gas-phase reaction Ir(Me-amd)3 + H2O → Ir(OH)(Me-amd)2 + HMe-amd, Me-amd: N,N'-dimethylacetamidinato by ωB97M-V//PBE0-D3(BJ) (remark: not checked against measurements; the saddle lies below the separated products; the barrier from the reactants' complex may be much higher) → activation enthalpy at 298 K (one step, from separated reactants) 51.1 kJ/mol, Gibbs energy of activation at 298 K and 1 bar (one step, from separated reactants) 108 kJ/mol, Gibbs energy of activation at 500 K and 1 bar (one step, from separated reactants) 144 kJ/mol, Gibbs energy of activation at 700 K and 1 bar (one step, from separated reactants) 180 kJ/mol